Computed values

We ran HSE06+SOC on the Al0.4375Ga0.5625As0.9375Sb0.0625/InxAl1−xAs (x = 0.125) heterojunction, (001) orientation, at the in-plane lattice constant of In0.125Al0.875As and found that its conduction band lineup (In0.125Al0.875As measured from Al0.4375Ga0.5625As0.9375Sb0.0625) is -0.075 eV, its valence band lineup (Al0.4375Ga0.5625As0.9375Sb0.0625 measured from In0.125Al0.875As) is 0.352 eV, its calculated band gap Eg of Al0.4375Ga0.5625As0.9375Sb0.0625 is 1.668 eV and its calculated band gap Eg of In0.125Al0.875As is 1.946 eV.